With rigid-ion Morse (force field), we obtain for ordered Sn<sub>0.75</sub>Ge<sub>0.25</sub>O<sub>2</sub> [Pmmm, #47] (ε<sub>biax</sub> = +0.5% in the (010) plane) an elastic strain energy of 0.854 meV atom⁻¹ and an average in-plane normal stress (+ tensile, − compressive) of 2.415 GPa. With rev-vdW-DF2, we obtain for TiS<sub>3</sub> [P2<sub>1</sub>/m, #11] (+4.5% shear deformation between [010] and [001]) an elastic strain energy of 2.497 meV atom⁻¹ and a shear stress of 0.944 GPa.